DFT results

r2SCAN predicts that TiGe2N4 (R-3) has a magnetic moment of 0.00 μB per atom.
r²SCAN with independent particles and r²SCAN's gap, where absorption reaches 1 per μm gives Ba2SiH6 (P3m1) (remark: by direct transitions alone, 1.10 eV above the indirect gap) a photon energy at which absorption reaches 1 per μm of 2.79 eV.
r²SCAN+rVV10 gives Li2VO2N (C2/m) a density of 2.86 g/cm³, an energy above competing phases of 26 meV/atom and a cohesive energy of 5.15 eV/atom.
r²SCAN, of the electrons alone, at long wavelengths predicts that ilmenite cadmium titanate (R-3) has a refractive index of 2.276 and a birefringence of 0.164.
r2SCAN predicts that Ti2InH2 (I4/mmm) has a magnetic moment of 0.00 μB per atom.
r²SCAN+rVV10 predicts that Zr4PdAl (I422) has a formation energy of -0.41 eV per atom.
r2SCAN predicts that NaMgSb (F-43m) has a calculated least direct gap of 1.72 eV.
r²SCAN+rVV10 gives SrAs (P-6m2) a formation energy of -1.27 eV per atom.
r2SCAN predicts that LiZrPtAl (F-43m) has a volume of 15.9 Å³ per atom.
vdW-DF-cx predicts that NbOCl2 (niobium oxide dichloride) (C2) has a calculated band gap of 0.78 eV.
r²SCAN+D4, averaged at 300 K predicts that zinc blende silver iodide has a mean hole mass of 0.83 mₑ.
r2SCAN gives HoCu3Cl6 (Pmn21) (no spin) a density of 4.06 g/cm³.